Calculated properties

| crystal | space group | theory | London penetration depth without defects [nm] | coherence length without defects in r2SCAN, with any correction for spin-orbit coupling [nm] | product of λ and the phonons' mean square energy in r2SCAN, with any correction for spin-orbit coupling [meV²] | logarithmic mean energy of the phonons that couple in r2SCAN, with any correction for spin-orbit coupling [meV] |
|---|---|---|---|---|---|---|
| Zr5C4N | R-3m | r²SCAN | 58 | 1797 | 953 | 41.1 |